Computed values

| compound | case | method | remark | result |
|---|---|---|---|---|
| pyridine adsorbed on aminated monoclinic HfO2(001), with 3.8 bridging NH2 and 3.8 bridging OH per nm² | coverage 0.95 per nm², intact | r²SCAN+rVV10 | not checked against measurements; the surface is metastable, as it has a lower form | electronic adsorption energy ΔE_ads, exothermic negative -0.89 eV |
| atomic Br on Ru(0001)-(1×1)-H (H in fcc hollows) | coverage 0.99 per nm² | r²SCAN+rVV10 | not checked against measurements; a bond of the surface opens | electronic adsorption energy ΔE_ads, exothermic negative -2.43 eV; ΔE_ads relative to ½ Br2(g) -1.26 eV |
| HNMe2 adsorbed on TiN(111), with a full layer of NH in the places of the next N | coverage 1.08 per nm², intact | rev-vdW-DF2 | not checked against measurements; an idealized termination | electronic adsorption energy ΔE_ads, exothermic negative -0.36 eV |
| phenol adsorbed on bare W(110) | coverage 0.88 per nm², intact | rev-vdW-DF2 | the same calculation in r2SCAN+rVV10 missed its lab check | electronic adsorption energy ΔE_ads, exothermic negative -2.71 eV |
| AlH2(acac) adsorbed on Al-terminated θ-CuAl2(001) | acac: acetylacetonate | RPBE//rev-vdW-DF2 | the same calculation in rev-vdW-DF2 missed its lab check; the surface itself rearranges | adsorbate binding energy (negative = attractive) -0.73 eV; energy of formation from Al(s), CH4(g), H2O(g) and H2(g) 4.45 eV |
| BuSH adsorbed on Si(100)-(2×1), with one H on each dimer atom | coverage 0.85 per nm², intact | rev-vdW-DF2//r²SCAN+rVV10 | not checked against measurements | electronic adsorption energy ΔE_ads, exothermic negative -0.38 eV |
| GaEt3 adsorbed on hydroxylated β-Ga2O3(010), with 5.8 terminal OH and 5.8 bridging OH per nm² | coverage 0.73 per nm², intact | r²SCAN+rVV10 | not checked against measurements | electronic adsorption energy ΔE_ads, exothermic negative -1.33 eV |
| adsorbed HfCl4 on bare amorphous InGaZnO4 | coverage 0.86 per nm², intact | r²SCAN+rVV10 | not checked against measurements; one small patch, and a learned potential made the glass | electronic adsorption energy ΔE_ads, exothermic negative -3.81 eV |
| CO2 adsorbed on the Ir(111) surface precovered with 5.8 × 10^14 CO/cm² | 1.03 nm² cell | rev-vdW-DF2 | this method missed its lab check on clean surfaces | adsorbate binding energy (negative = attractive) -0.22 eV; coverage-induced change in adsorption energy from the clean surface (positive if weaker) -0.05 eV |
| AlMe2Cl adsorbed on GaN(0001), with three Cl for every four top Ga atoms | coverage 0.95 per nm², intact | ωB97M-V//r²SCAN+rVV10 | not checked against measurements; the slab has an unscreened polarization field; counts from the monomer, though the vapour can be largely dimers; at best metastable, as a reacted form is lower in r2SCAN+rVV10; a bond of the surface opens | electronic adsorption energy ΔE_ads, exothermic negative -0.81 eV |
| MoF6 on the clean rutile TiO2(110) surface | coverage 0.87 per nm², intact | rev-vdW-DF2//r²SCAN+rVV10 | not checked against measurements; the gap nearly closes, so it's sensitive to the cell and method; depends on the slab's thickness; at best metastable, as a reacted form is lower in r2SCAN+rVV10 | electronic adsorption energy ΔE_ads, exothermic negative -0.58 eV |
| SiH4 adsorbed on amorphous Si3N4 with 4.3 NH2 and 4.3 NH per nm² | coverage 0.86 per nm², intact | ωB97M-V//r²SCAN+rVV10 | not checked against measurements; one small patch, and a learned potential made the glass; the surface is metastable, as it has a lower form | electronic adsorption energy ΔE_ads, exothermic negative -0.42 eV |
| ZrF4 adsorbed on α-cristobalite SiO2(101) with 4.9 single silanols per nm² | coverage 0.61 per nm², intact | HSE06-D3//r²SCAN+rVV10 | the same calculation in r2SCAN+rVV10 missed its lab check | electronic adsorption energy ΔE_ads, exothermic negative -1.55 eV |
| adsorbed atomic O on clean monoclinic WO3(001) | coverage 0.92 per nm² | rev-vdW-DF2//r²SCAN+rVV10 | not checked against measurements | electronic adsorption energy ΔE_ads, exothermic negative -2.22 eV; ΔE_ads relative to ½ O2(g) 0.87 eV |
| CO on fluorinated α-Al2O3(0001), bridging F density 15.3 × 10¹⁴ cm⁻² | coverage 0.73 per nm², intact | RPA@PBEsol//r²SCAN+rVV10 | not checked against measurements | electronic adsorption energy ΔE_ads, exothermic negative -0.06 eV |
| Cl adatom on Rh(111) precovered with 6.0 Cl atoms per nm² | 1.01 nm² cell | RPBE//rev-vdW-DF2 | the same calculation in rev-vdW-DF2 missed its lab check on clean surfaces | adsorbate binding energy (negative = attractive) -2.36 eV; coverage-induced change in adsorption energy from the clean surface (positive if weaker) 0.59 eV |